- reaction Ru(acac)2(CO)2* + O* → Ru(acac)2(CO)* + CO2* on Ru(0001), acac: acetylacetonate: RPBE//rev-vdW-DF2 (remark: only an estimate, as no saddle converged) activation barrier from the separately adsorbed reactants 1.31 eV
- reaction Rh(EtCp)(chd)* + H* → Rh(chd)* + EtCpH* on Rh(111), EtCpH: 1-ethylcyclopentadiene, chd: 1,3-cyclohexadiene: r2SCAN+rVV10//rev-vdW-DF2 (remark: the same calculation in rev-vdW-DF2 missed its lab check; the path may rise further; only an estimate, as no saddle converged; the slab's lower magnetic state isn't used) activation barrier from the separately adsorbed reactants 0.71 eV
- the reaction NiCp2* + H* → Ni(Cp)* + CpH* on Si-terminated NiSi2(111): rev-vdW-DF2 (remark: this method missed its lab check; the path may rise further; only an estimate, as no saddle converged) activation barrier from the separately adsorbed reactants 0.64 eV
- Langmuir–Hinshelwood step CH3CH2OH* + N(CH3)2* → HN(CH3)2* + CH3CH2O* on W(110): optB88-vdW//rev-vdW-DF2 (remark: the same calculation in rev-vdW-DF2 missed its lab check) activation barrier from the separately adsorbed reactants 0.42 eV
- the reaction cyclo[C(CCH)CCHCHCH]* + O* → cyclo[C(CCH)CCCHCH]* + OH* on Ir(211): optB88-vdW//rev-vdW-DF2 (remark: the same calculation in rev-vdW-DF2 missed its lab check; the barrier may be too low, as DFT didn't follow the whole path) activation barrier from the separately adsorbed reactants 1.99 eV
- the reaction CH2C(O)CC(CH)O* + O* → CH2C(O)CC(C)O* + OH* on Mo(110): optB88-vdW//rev-vdW-DF2 (remark: the same calculation in rev-vdW-DF2 missed its lab check) activation barrier from the separately adsorbed reactants 1.38 eV
- MoI2* + H* → MoI* + HI* on the Si-terminated (10-11) surface of hexagonal MoSi2: rev-vdW-DF2 (remark: this method missed its lab check; the saddle is only one stage's, and another may be higher; DFT didn't follow the whole path) activation barrier from the separately adsorbed reactants 1.53 eV
- surface reaction Al(CH3)3* + TiBr4* → Al(CH3)3Br* + TiBr3* on the Al-terminated γ-TiAl(110) surface: r2SCAN+rVV10//rev-vdW-DF2 (remark: the same calculation in rev-vdW-DF2 missed its lab check; the energy of spin polarization is rev-vdW-DF2's; may be too high, as its change with spin is borrowed; the path may rise further; a much lower path may exist; only an estimate, as no saddle converged; the slab's lower magnetic state isn't used) activation barrier from the separately adsorbed reactants 2.86 eV
- the reaction TiF4* + AlH3* → AlH3F* + TiF3* on Al-terminated Al3Ti(110): optB88-vdW//rev-vdW-DF2 (remark: the same calculation in rev-vdW-DF2 missed its lab check) activation barrier from the separately adsorbed reactants 1.06 eV
- elementary step NH3* + I* → NH2* + HI* on Al/Rh-terminated RhAl(110): RPBE//rev-vdW-DF2 activation barrier from the separately adsorbed reactants 1.90 eV
- reaction of adsorbed MoO(OH)Br2 with adsorbed H to produce adsorbed MoOBr2 and H2O on the Mo/N-terminated (001) surface of β-Mo2N: optB88-vdW//rev-vdW-DF2 (remark: the same calculation in rev-vdW-DF2 missed its lab check; the saddle is only one stage's, and another may be higher; DFT didn't follow the whole path) activation barrier from the separately adsorbed reactants 1.98 eV
- the reaction CHC* + O* → C2* + OH* on Co(0001): optB88-vdW//rev-vdW-DF2 (remark: the same calculation in rev-vdW-DF2 missed its lab check) activation barrier from the separately adsorbed reactants 1.58 eV
- SiCH3* + H* -> CH4* + Si* step on the Cu(111) slab: RPBE//rev-vdW-DF2 (remark: only an estimate, as no saddle converged) activation barrier from the separately adsorbed reactants 2.33 eV
- elementary step RuF5* + AlH2* → RuF4* + AlH2F* on Al-terminated RuAl(100): r2SCAN+rVV10//rev-vdW-DF2 (remark: the same calculation in rev-vdW-DF2 missed its lab check) activation barrier from the separately adsorbed reactants 1.05 eV
- reaction Co(acac)3* + H* → Co(acac)2* + Hacac* on Si-terminated CoSi2(111), Hacac: acetylacetone (enol), acac: acetylacetonate: optB88-vdW//rev-vdW-DF2 (remark: the same calculation in rev-vdW-DF2 missed its lab check; the path may rise further; only an estimate, as no saddle converged) activation barrier from the separately adsorbed reactants 0.77 eV
- elementary step TaBr5* + SiCl3* → TaBr4* + SiBrCl3* on Si-terminated TaSi2(10-12): RPBE//rev-vdW-DF2 (remark: the surface itself rearranges; the barrier may be far too high, as the path may not begin at the reactant's lowest pose; only an estimate, as no saddle converged) activation barrier from the separately adsorbed reactants 1.20 eV
- *CH2CN + *O → *CHCN + *OH on Ni(111): rev-vdW-DF2 (remark: this method missed its lab check) activation barrier from the separately adsorbed reactants 1.35 eV
- reaction of Si2H6* with F* to form SiH3SiH2* and HF* on Si-terminated C49-TiSi2(021) (cell with a < c < b): rev-vdW-DF2 (remark: this method missed its lab check; a lower path, on which other bonds change too, may exist) activation barrier from the separately adsorbed reactants 1.38 eV
- surface reaction WCl5(ads) + SiH3(ads) → WCl4(ads) + SiH3Cl(ads) on Si-terminated tetragonal WSi2(112): rev-vdW-DF2 (remark: this method missed its lab check; the saddle is mainly another motion than the bond's breaking; a reactant or product has no intact minimum; further bonds break past the saddle) activation barrier from the separately adsorbed reactants 0.29 eV